Computed values

When AgZn2GaTe4 (I-42m) is calculated with r²SCAN+rVV10 (remark: without LO-TO splitting), the top zone-centre optical mode is 210 1/cm.
We ran r²SCAN+U on O4TiV (C2/m) (at 600 K) and found that its median mean free path Λ of thermal energy carriers is 17 nm, its median v_g of heat-carrying phonons is 3.7 km/s and its median heat-carrier lifetime is 3.6 ps.
We ran r²SCAN + spin-orbit coupling on n-type conduction in Ba3HfO9Ti2 (P-3m1) and found that its thermopower S with 1e+18 carriers/cm³ at 600 K is -722 uV/K, its thermopower S with 1e+19 carriers/cm³ at 600 K is -524 uV/K, its thermopower S with 1e+20 carriers/cm³ at 600 K is -328 uV/K and its thermopower S with 1e+21 carriers/cm³ at 600 K is -148 uV/K.
We ran r²SCAN on Al4C5Zr2 (R-3m) and found that its single-axis rms displacement u_rms (Zr, 0 K) is 0.032 angstrom, its single-axis rms displacement u_rms (Al, 0 K) is 0.045 angstrom and its single-axis rms displacement u_rms (C, 0 K) is 0.052 angstrom.